DFT results

transition-state theory on rev-vdW-DF2//r2SCAN+rVV10 (no better than guessing on published processes) predicts that the initial uptake of (benzene)(1,3-cyclohexadiene)ruthenium with no inhibitor on bare TiN(100) surface versus an amorphous SiO2 surface with 4.1 OH per nm² (under 10 Pa of precursor) (remark: this method missed its lab check on sticking probabilities; first steps on ideal surfaces, not a film's selectivity; one patch of a glass that a learned potential made; the limits are for a further step that takes 1 s or no time; the slab has a lower form; this approach missed its lab check on selectivity; uptake on SiO2 may be too low; uptake on TiN(100) may be too high) has a lower bound on log10 of the TiN(100):SiO2 uptake-rate ratio at 150 °C of 2.7, a lower bound on log10 of the TiN(100):SiO2 uptake-rate ratio at 250 °C of 3.2, a lower bound on log10 of the TiN(100):SiO2 uptake-rate ratio at 350 °C of 3.3, an upper bound of the log10 uptake-rate ratio of TiN(100) to SiO2 at 150 °C of 6.0, an upper bound of the log10 uptake-rate ratio of TiN(100) to SiO2 at 250 °C of 8.5 and an upper bound of the log10 uptake-rate ratio of TiN(100) to SiO2 at 350 °C of 10.0.